First-principles data

With r²SCAN, we obtain for AuCu$_2$Ca$_5$ (space group I4/mcm, no. 140) an average Bader charge of Ca of 1.25 e, an average Bader charge of Cu of -1.70 e and an average Bader charge of Au of -2.78 e.

With r²SCAN, we obtain for Hg$_2$Na$_3$ (space group P4$_2$/mnm, no. 136) a real part of the dielectric constant at a wavelength of 633 nm of -9.8 and a dielectric loss factor ε″ at 633 nm wavelength of 5.7.